Calculated properties

According to r²SCAN+D3(BJ), TiSn2S3Se3 (P3m1) (under biaxial strain of -0.8% in the (0001) plane) has a strain energy E_s of 1.543 meV/atom and an average in-plane stress (σ_xx + σ_yy)/2 (tensile > 0) of -1.215 GPa.
According to DFT (LDA), an ultrathin sheet of SnPtSe4 (uniaxial strain ε_yy = +2.4%, y in-plane and ⊥ shortest lattice vector) has a strain energy E_s of 4.551 meV/atom and a uniaxial stress (tension positive) of 1.617 N/m.
According to DFT (r2SCAN), GeSi2O6 (C2) (under biaxial strain of -1% in the (001) plane) has a strain energy E_s of 1.041 meV/atom and an average in-plane stress (σ_xx + σ_yy)/2 (tensile > 0) of -0.877 GPa.
According to PET-OMAD-S (machine-learned potential), SrPbTi2O6 (I-42m) (under biaxial strain of +4.5% in the (001) plane) has a strain energy E_s of 42.68 meV/atom and an average in-plane stress (σ_xx + σ_yy)/2 (tensile > 0) of 12.28 GPa.
At the MACE-MPA-0 (machine-learned potential) level, AuCu3Sn4 (P2/m) (ε_biax = +1.5% in the (001) plane, all other strains zero) shows a strain energy E_s of 4.248 meV/atom and an average in-plane stress (σ_xx + σ_yy)/2 (tensile > 0) of 2.123 GPa.
At the PET-OMat-S (machine-learned potential) level, ilmenite CdSnO3 ([0001] axis strained uniaxially by +3%) shows a strain energy E_s of 4.713 meV/atom and a σ (uniaxial, tension positive) of 3.746 GPa.
At the DFT (PBE) level, InAl2GaPAs3 (Pm) (ε_biax = +1.5% in the (001) plane, all other strains zero) shows a strain energy E_s of 5.071 meV/atom and an average in-plane stress (σ_xx + σ_yy)/2 (tensile > 0) of 2.163 GPa.
According to PET-OMat-S (machine-learned potential), V6AlSb (Pm-3) (ε_biax = +3% in the (111) plane, all other strains zero) has a strain energy E_s of 23.79 meV/atom and an average in-plane stress (σ_xx + σ_yy)/2 (tensile > 0) of 8.435 GPa.
According to DFT (PBEsol), 27R-SiC (R3m) (under uniaxial strain of +4.5% in the [0001] direction, other dimensions fixed) has a strain energy E_s of 33.18 meV/atom and a σ (uniaxial, tension positive) of 21.99 GPa.
According to PET-OMat-S (machine-learned potential), sarcopside-type Ni3P2O8 ([010] axis strained uniaxially by +1%) has a strain energy E_s of 0.609 meV/atom and a σ (uniaxial, tension positive) of 1.783 GPa.
At the DFT (PBEsol) level, SiO2 (P6222) (+1.2% biaxial strain in the (0001) plane) shows a strain energy E_s of 1.730 meV/atom and an average in-plane stress (σ_xx + σ_yy)/2 (tensile > 0) of 1.694 GPa.
At the PBE+D3 level, Ba2HgZnO4 (P4/mmm) (under biaxial strain of -2% in the (001) plane) shows a strain energy E_s of 7.141 meV/atom and an average in-plane stress (σ_xx + σ_yy)/2 (tensile > 0) of -3.275 GPa.
According to SevenNet-0 (machine-learned potential), MgZn4O5 (R3m) (under biaxial strain of +0.5% in the (0001) plane) has a strain energy E_s of 0.444 meV/atom and an average in-plane stress (σ_xx + σ_yy)/2 (tensile > 0) of 1.143 GPa.
According to WC, Pb4SeSTe2 (P4/mmm) (strained +3% in shear between [001] and [110]) has a strain energy E_s of 1.326 meV/atom and a τ of 0.447 GPa.
At the DFT (r2SCAN) level, sinoite (Si2N2O) (under biaxial strain of +1% in the (100) plane) shows a strain energy E_s of 2.051 meV/atom and an average in-plane stress (σ_xx + σ_yy)/2 (tensile > 0) of 3.012 GPa.
According to DFT (PBEsol), GaAlN2 (P3m1) (ε_biax = +2% in the (0001) plane, all other strains zero) has a strain energy E_s of 12.41 meV/atom and an average in-plane stress (σ_xx + σ_yy)/2 (tensile > 0) of 9.054 GPa.
According to DFT (r2SCAN), CaCu5-type YCu5 (P6/mmm) (under biaxial strain of -1% in the (0001) plane) has a strain energy E_s of 2.290 meV/atom and an average in-plane stress (σ_xx + σ_yy)/2 (tensile > 0) of -2.045 GPa.
At the optB88-vdW level, TlAlSSe (R3m) (under biaxial strain of +1.5% in the (0001) plane) shows a strain energy E_s of 3.689 meV/atom and an average in-plane stress (σ_xx + σ_yy)/2 (tensile > 0) of 1.638 GPa.
At the MACE-MPA-0 (machine-learned potential) level, Ni3Sn2Sb2 (Cm) (ε_biax = +3% in the (001) plane, all other strains zero) shows a strain energy E_s of 20.47 meV/atom and an average in-plane stress (σ_xx + σ_yy)/2 (tensile > 0) of 5.418 GPa.
According to DFT (PBEsol), Cs2PdF6 (Fm-3m) ([111] axis strained uniaxially by +1%) has a strain energy E_s of -0.014 meV/atom and a σ (uniaxial, tension positive) of 0.143 GPa.
According to DFT (LDA), ScN (P63/mmc) (under biaxial strain of -1.5% in the (0001) plane) has a strain energy E_s of 7.343 meV/atom and an average in-plane stress (σ_xx + σ_yy)/2 (tensile > 0) of -6.352 GPa.
At the DFT (PBE) level, Cd4SSe2Te (P3m1) (under biaxial strain of +0.5% in the (0001) plane) shows a strain energy E_s of 0.258 meV/atom and an average in-plane stress (σ_xx + σ_yy)/2 (tensile > 0) of 0.368 GPa.
According to rigid-ion Morse (force field), MgZn3O4 (Amm2) (-3% uniaxial strain along [010]) has a strain energy E_s of 3.428 meV/atom and a σ (uniaxial, tension positive) of -2.838 GPa.
According to PET-OMAD-S (machine-learned potential), HfZr3O8 (P-4m2) (under biaxial strain of +0.8% in the (001) plane) has a strain energy E_s of 2.385 meV/atom and an average in-plane stress (σ_xx + σ_yy)/2 (tensile > 0) of 4.290 GPa.